NbVB2 in P-1 by PET-OMat-S (machine-learned potential) => formation energy -0.73 eV per atom
3R-TaSe2 in R3m, No. 160 by DFT (LDA) => density of states within about 0.2 eV of the Fermi level 0.796 states/eV per atom, mean Fermi velocity 2.830 10⁵ m/s